First-principles data

According to PET-OMat-S (machine-learned potential), selenium-site antimony in tetragonal ordered CdS₀.₅Se₀.₅ [P4̄m2] (1/8 substitution) has a ΔE_sub of 2.2 eV.
According to DFT (PBE), CsCl-type nickel monoaluminide has a formation enthalpy of -0.7 eV per atom. Measurements on it find a formation enthalpy of -118.4 kJ/mol, or -0.6136 eV/atom (cubic, 298 K).
According to DFT-LDA, cubic Co₄AlFe₃ [Im3̄m] has a net magnetic moment μ of 1.6 μB per atom.
According to DFT (PBEsol), a neutral missing lanthanum atom in tetragonal LaCo₂C₂ [I4/mmm] (periodic cell with 25 atoms) has a mean radial shift ⟨Δr⟩ of the defect's first neighbours (negative if inward) of -0.056 angstrom and a max. displacement of host atoms of 0.379 angstrom.
At the HSE06 hybrid DFT level, trigonal SnPb₂SeTe₂(101̄0) [P3̄m1] (thickness t = 7.7 Å) shows an ionization potential of 5.1 eV.
According to r2SCAN+D3(BJ), monoclinic BiSb₃SeTe₅(010) [Cm] (thickness t = 4.3 Å) (remark: doubtful: it includes the strain energy of another functional's geometry) has a specific surface energy of 0.3 J m-2.
At the SevenNet-l3i5 (machine-learned potential) level, lithium-site lead in tetragonal KLiTe [P4/nmm] (+1.5% biaxial strain in the (001) plane, 1/8 doping) shows a ΔE_sub of 1.7 eV.
According to DFT-LDA, Al substituting for Si (next to 4 C) in Si2CGe [P-4m2] (12.5% Al) has an electronic density of states near the Fermi level (within about 0.4 eV) of 0.141 states/eV per atom.
According to DFT (PBE), monoclinic PdPTe(010) [Cm] (thickness t = 9.1 Å) has a work function Φ of 4.8 eV.
According to r2SCAN meta-GGA, tetragonal ordered Sc₀.₈In₀.₂N(110) [I4/mmm] (thickness t = 9.0 Å) has an ionization potential of 3.9 eV.
At the DFT (PBE) level, the (111) surface of cubic In (indium) [Im3̄m] (thickness t = 7.7 Å) shows a specific surface energy of 0.3 J m-2. Experiment gives In (phase not stated) a mean surface energy of 0.674 J/m² (high temperature, printed temperature unit doubtful).
At the r2SCAN+D3(BJ)-ATM level, rhombohedral ordered Ga₀.₆Al₀.₄P₀.₈As₀.₂(112̄0) [R3m] (thickness t = 5.9 Å) shows an E_vac − E_CBM of 5.0 eV.
According to DFT (PBE), the (11-20) surface of Ga2AsSb [P3m1] (10.6 Å film) has an ionization potential of 4.8 eV.
At the DFT (PBEsol) level, rhombohedral KO₃Br(112̄0) [R3m] (thickness t = 11.8 Å) shows an E_vac − E_CBM of 2.5 eV.
According to optB86b-vdW, cubic MnCo(110) [Pm3̄m] (thickness t = 4.0 Å) has an electronic density of states near the Fermi level (within about 0.2 eV) of 1.601 states/eV per atom, a degree of spin polarisation around EF of 42.61 % and a largest local spin magnetic moment μ_spin of 2.913 μ_B.
According to WC, In2Ga3Sb5 [Cm] has an electronic density of states near the Fermi level (within about 0.4 eV) of 0.055 states/eV per atom.
At the LAK level, Ga substituting for Sn in ZrSn3S8 [R-3m] (8.33% Ga) shows a theoretical widest DOS gap near the Fermi level EF of 1.277 eV and a theoretical HOMO-LUMO gap of 0.000 eV.
According to DFT (PBEsol), orthorhombic ordered Cd₀.₇₅Zn₀.₂₅Se [Pmm2] has an orientationally averaged effective hole mass (harmonic average) of 0.146 mₑ.
At the PET-OMat-S (machine-learned potential) level, orthorhombic WMoIrCu₅ [Amm2] shows an atomic volume of 13 Å³ per atom.
At the DFT (PBE) level, the (100) surface of Ta2W [Fmmm] (9.7 Å film) (remark: doubtful: it includes the strain energy of another functional's geometry) shows a specific surface energy of 3.1 J m-2.
At the AM05 level, carbon-site phosphorus in rhombohedral TiTaC₂ [R3̄m] (1/14 substitution) (remark: doubtful: it includes the strain energy of another functional's geometry) shows a ΔE_sub of 1.4 eV.
At the DFT (PBEsol) level, PaIr3 [P4/mmm] (under +2.4% of biaxial strain in the (001) plane) shows an electronic density of states near the Fermi level (within about 0.4 eV) of 0.562 states/eV per atom.
According to r2SCAN+rVV10, SnSi [Imm2] has a formation enthalpy of 0.2 eV per atom.
At the DFT (PBE) level, trigonal Ge₂SbAuTe₅(112̄0) [P3m1] (thickness t = 6.5 Å) shows a mean nearest-neighbour distance of 2.729 angstrom, a separation of the film's two opposite outermost atomic planes of 4.370 angstrom and a shortest nearest-neighbor distance of 2.617 angstrom.
According to optB88-vdW, FeB-type zirconium monosilicide has an electronic density of states near the Fermi level (within about 0.2 eV) of 0.254 states/eV per atom.
According to r2SCAN meta-GGA, monoclinic ordered Sr₀.₅Ca₀.₅Zn₂P₂ [C2/m] (remark: doubtful) has a CBM effective mass of 0.33 mₑ.
At the HSE06+D3(BJ) level, germanium-site boron (site 1 of 2) in monoclinic SnZrGe₂Si₂N₈ [Pm] (1/6 substitution) (remark: doubtful: the step to a band edge, which was taken from another method's bands, may not hold here) shows a theoretical widest DOS gap near the Fermi level EF of 1.762 eV and a theoretical HOMO-LUMO gap of 0.951 eV.
According to DFT-LDA, neutral interstitial nitrogen in trigonal MgGeNSb [P3m1] (36-atom simulation cell, with respect to the elemental phases) (remark: doubtful: it includes the strain energy of another functional's geometry) has a formation energy of 0.5 eV.
At the DFT (PBEsol) level, tetragonal ordered Mg₀.₅Cd₀.₅GeP₂ [I4̄] shows an atomic volume of 22 Å³ per atom.
At the DFT (PBEsol) level, tetragonal ZrTaC₂(110) [P4/mmm] (thickness t = 6.9 Å) shows an electronic density of states near the Fermi level (within about 0.2 eV) of 0.283 states/eV per atom.
At the PBE0@PBE level, orthorhombic ordered Ga₀.₅Al₀.₅N(010) [Pmc2₁] (thickness t = 16.3 Å) shows an E_vac − E_CBM of 2.7 eV.
At the DFT (PBE) level, tetragonal NiIn₂ [I4/mcm] shows an atomic volume of 19 Å³ per atom.